## ordered AlP0.25As0.75 (No. 8)
LAK results
m_h* (harmonic average over directions): 0.369 mₑ

## palmierite-type Sr3P2O8
PBEsol results
m_h* (harmonic average over directions): 2.023 mₑ
Voigt–Reuss–Hill shear modulus: 47.23 GPa
Young's modulus (Voigt–Reuss–Hill average): 121.5 GPa
elastic modulus C11: 153.0 GPa
elastic modulus C12: 64.59 GPa

## TaNbO5 (Cm), -1.5% biaxial strain in the (001) plane
GLLB-SC results
m_h* (harmonic average over directions): 1.573 mₑ

## ordered Sn0.25Ge0.5Si0.25O2 (No. 71)
PBEsol results
m_h* (harmonic average over directions): 1.314 mₑ

## yttrium scandium nitride (YSc2N3) (No. 164)
SCAN results
m_h* (harmonic average over directions): 0.359 mₑ

## cubic Cs3Sb (No. 225)
PBEsol results
m_h* (harmonic average over directions): 0.740 mₑ

## magnesium cadmium zinc selenide (MgCdZnSe3) (No. 156), in the MgCdZnS3 lattice
PBE+D3(BJ) results
m_h* (harmonic average over directions): 0.330 mₑ

## ordered Zr0.5Ti0.5NCl (No. 25)
LDA results
remark: doubtful
m_h* (harmonic average over directions): 0.443 mₑ

## ordered Ge0.4Sn0.6O2 (No. 65)
PBEsol results
m_h* (harmonic average over directions): 1.582 mₑ

## ordered Cd0.25Mg0.75O (No. 156), strained +1.8% in shear between [0001] and [11-20]
PBEsol+D3 results
m_h* (harmonic average over directions): 1.124 mₑ

## Ca2SbF (No. 166)
GLLB-SC results
remark: doubtful
m_h* (harmonic average over directions): 0.647 mₑ

## KCO2 (No. 55)
revPBE results
remark: doubtful
m_h* (harmonic average over directions): 3.182 mₑ